## Mo(110), with half a layer of O in threefold hollows (2×1), tricarbonyl(trimethylenemethane)ruthenium adsorbed on a full inhibitor layer of (dimethylamino)trimethylsilane (bound by SiMe3(NMe2) → SiC3H9* + C2H6N*; 1.1 per nm²), less one molecule per cell,, 1.82 nm² cell, gas at 10 Pa
transition-state theory on rev-vdW-DF2//r2SCAN+rVV10 results
remark: not checked against measurements; with estimated vibrations
log10 of the equilibrium fractional coverage of the molecular (non-dissociated) precursor state at 250 °C, ignoring its reactions: -8.2

## amorphous HfO2 with 6.7 OH per nm², reaction O-[C3H9Si]* + GaCl3 → O-GaCl2* + [C3H9Si]Cl at a full inhibitor layer of (dimethylamino)trimethylsilane (bound by SiMe3(NMe2) + H* → SiC3H9* + C2H7N; 2.5 per nm²), less one molecule per cell,, 1.19 nm² cell
r2SCAN+rVV10 results
remark: not checked against measurements; one patch of a glass that a learned potential made
ETS − E(separated reactants): 0.28 eV
energy of the adsorbed products relative to the separated reactants: -0.52 eV
net reaction energy with reactants and products at infinite separation: 0.04 eV

## Ru (0001), bare, reaction [C5H6O2]H* + Ru(EtCp)2 → [C5H6O2]Ru(EtCp)* + EtCpH (Ru(EtCp)2 = bis(ethylcyclopentadienyl)ruthenium) at a full inhibitor layer of acetylacetone (enol) (bound by Hacac → C5H7O2* + ½ H2; 2.5 per nm²), less one molecule per cell,, 1.57 nm² supercell, gas pressure 10 Pa
transition-state theory on optB88-vdW//r2SCAN+rVV10 results
remark: not checked against measurements; a higher saddle may lie on the way; no saddle was found; the products lie above the transition state; with estimated vibrations
log10 of the net rate per site in s⁻¹ at 350 °C, ignoring competing reactions: 0.9

## pair of bare Ru(0001) and, as its reference, amorphous Al2O3 with 7.2 OH/nm², initial uptake of bis(2,4-dimethylpentadienyl)ruthenium with no inhibitor, under 10 Pa of precursor
transition-state theory on rev-vdW-DF2//r2SCAN+rVV10 (no better than guessing on published processes) results
remark: this method missed its lab check on sticking probabilities; first steps on ideal surfaces, not a film's selectivity; one patch of a glass that a learned potential made; the slab has a lower form; this approach missed its lab check on selectivity; uptake on Al2O3 may be too low; uptake on Ru(0001) may be too high
log10 of the Ru(0001)/Al2O3 uptake rate ratio at 150 °C: 10.2
log10 of the Ru(0001)/Al2O3 uptake rate ratio at 250 °C: 9.4
log10 of the Ru(0001)/Al2O3 uptake rate ratio at 350 °C: 8.8

## clean TiN(100), reaction [C6H9]* + RuO4 → [C6H9]O2RuO2* at a full inhibitor layer of 1-hexyne (bound by BuCCH → C6H9* + ½ H2; 5.6 per nm²), 1.78 nm² supercell, gas pressure 10 Pa
transition-state theory on optB88-vdW//r2SCAN+rVV10 results
remark: not checked against measurements; from a constrained structure, not a true saddle; its electronic state is in doubt; other bonds change too; the rate leaves out the wait in a deeper state, so may be far too fast; the top may be a constrained point on the way into the layer; with estimated vibrations
log10(k_rev/s⁻¹) at 250 °C: -33.4
log10 of the reaction probability per surface collision at 250 °C: -0.1

## amorphous WO3 with 4.1 OH per nm² (a model of tungsten's native oxide), carrying the product of O-H* + Ru(C6H6)(chd) → O-Ru(C6H6)(chd·H)*, H2 adsorbed, 1.46 nm² periodic slab model
r2SCAN+rVV10 results
remark: one patch of a glass that a learned potential made
Δμ per cell on adsorption (positive for positive end outward): 0.00 e Å
ΔZPE for adsorption: 0.04 eV
harmonic-limit adsorption entropy at 250 °C, 1 bar: -60 J/(mol K)

## W (110), bare, triisobutylaluminium adsorbed on a full inhibitor layer of (dimethylamino)trimethylsilane (bound by SiMe3(NMe2) → SiC5H14N* + ½ H2; 2.0 per nm²), 1.48 nm² periodic slab model
r2SCAN+rVV10 results
shortest Al–C distance between the molecule and an inhibitor (Al in the molecule, C in the inhibitor): 2.63 Å
precursor Al height above the top non-hydrogen atom of the undisturbed layer: 1.9 Å
net Bader charge of the adsorbed molecule: -0.01 e

## Cu2O(100) with 5.6 bridging OH per nm² (a model of copper's native oxide), MoCl5 adsorbed on a full inhibitor layer of acetylacetone (enol) (bound by Hacac + OH* → C5H7O2* + H2O; 2.8 per nm²), 1.43 nm² cell
HSE06-D3(BJ)//r2SCAN+rVV10 results
remark: not checked against measurements; its electronic state is in doubt; the adsorbed precursor is ionized, so this holds only at about one per cell
molecular ΔE_ads (negative for binding): -1.60 eV

## Si0.5Ge0.5(100)-(2×1):Cl (1 Cl per dimer atom), reaction Si3H8 → SiH(SiH3)2* + H*, 1.22 nm² periodic slab model
HSE06-D3(BJ)//r2SCAN+rVV10 results
remark: r2SCAN+rVV10 missed its lab check on barriers; one random arrangement of the alloy
energy barrier with respect to the adsorbed state: 1.65 eV
ETS − E(separated reactants): 1.22 eV

## hydroxylated hexagonal La2O3(0001), with 10.0 OH per nm², reaction [C6H6N]* + MoO2Cl2 → Cl* + [C6H6N]MoO2Cl at a full inhibitor layer of aniline (bound by aniline + OH* → C6H6N* + H2O; 3.3 per nm²), less one molecule per cell,, 1.20 nm² cell
rev-vdW-DF2//r2SCAN+rVV10 results
remark: not checked against measurements; the slab has a lower form; the surface has many forms, and lower ones may exist
net reaction energy with reactants and products at infinite separation: -0.89 eV

## Si(100)(2×1) saturated with one NH2/H pair per dimer (all NH2 on one side of the row), reaction Si-H* + MoCl5 → Si-Cl* + MoHCl4 at a full inhibitor layer of butanethiol (bound by BuSH + NH2* → C4H9S* + NH3; 3.4 per nm²), 1.18 nm² supercell, gas pressure 10 Pa
transition-state theory on r2SCAN+rVV10 results
remark: not checked against measurements; from a constrained structure, not a true saddle; the true top may be higher; with estimated vibrations
log10 of the pre-exponential factor for the reaction from the adsorbed state in s⁻¹ at 400 °C: 10.6
log10 of the forward rate constant from the adsorbed state (s⁻¹) at 400 °C: 6.2
log10(k_rev/s⁻¹) at 400 °C: 8.7
log10 of the reaction probability per surface collision at 400 °C: -6.5

## a-Al2O3 with an OH site density of 7.2 sites/nm², reaction C10H23OSi* + H2 → C10H24OSi + H* at a full inhibitor layer of (dimethylamino)dimethyl(octyl)silane (bound by SiMe2(nOct)(NMe2) + H* → SiC10H23* + C2H7N; 2.7 per nm²), 1.11 nm² periodic slab model
rev-vdW-DF2//r2SCAN+rVV10 results
remark: r2SCAN+rVV10 missed its lab check on layers' densities and losses; crowded by its periodic images; one patch of a glass that a learned potential made; the slab has a lower form
ETS − E(separated reactants): 1.65 eV

## a-Ta2O5 with an OH site density of 4.7 sites/nm², reaction C2H5O* + H2O → EtOH + OH* at a full inhibitor layer of ethanol (bound by EtOH + OH* → C2H5O* + H2O; 4.7 per nm²), 1.27 nm² supercell, gas pressure 10 Pa
transition-state theory on r2SCAN+rVV10 results
remark: this method missed its lab check on layers' densities and losses; one patch of a glass that a learned potential made; the slab has a lower form
log10 k_des (k_des in s⁻¹) for the gaseous product at 250 °C: 12.5
log10 of the reaction probability per surface collision at 250 °C: -3.6

## a-Si2N2O (NH2: 1.7 nm⁻², OH: 3.4 nm⁻², NH: 3.4 nm⁻²), reaction O-H* + Hf(NMe2)4 → O-Hf(NMe2)3* + HNMe2 (Hf(NMe2)4 = tetrakis(dimethylamido)hafnium) at a full inhibitor layer of (dimethylamino)trimethylsilane (bound by SiMe3(NMe2) + H* → SiC3H9* + C2H7N; 2.5 per nm²), 1.18 nm² supercell, gas pressure 10 Pa
transition-state theory on ωB97M-V//r2SCAN+rVV10 results
remark: not checked against measurements; from a constrained structure, not a true saddle; its edge-sharing tetrahedra may be unusually reactive; one patch of a glass that a learned potential made; the slab has a lower form; with estimated vibrations
log10 of the forward rate constant from the adsorbed state (s⁻¹) at 250 °C: -30.1

## a-SiO2 with an OH site density of 4.1 sites/nm², MoO2Cl2 adsorbed on a full inhibitor layer of octylphosphonic acid (bound by OctPO3H2 + OH* → PC8H18O3* + H2O; 4.1 per nm²), 1.45 nm² periodic slab model
transition-state theory on optB88-vdW//r2SCAN+rVV10 results
remark: not checked against measurements; one patch of a glass that a learned potential made; the slab has a lower form; with estimated vibrations
log10 of the molecular desorption rate constant in s⁻¹ at 250 °C: 11.7
log10 of the molecular desorption rate constant in s⁻¹ at 400 °C: 12.8

## Cu (111), bare, reaction [C4H9S]* + TiI4 → I* + [C4H9S]TiI3 at a full inhibitor layer of butanethiol (bound by BuSH → C4H9S* + ½ H2; 6.1 per nm²), 1.48 nm² periodic slab model
optB88-vdW//r2SCAN+rVV10 results
remark: not checked against measurements; a higher saddle may lie on the way; an inhibitor lifts off the surface, over an unknown barrier; includes a rearrangement of the surface; the top may be a constrained point on the way into the layer
ETS − E(separated reactants): 1.39 eV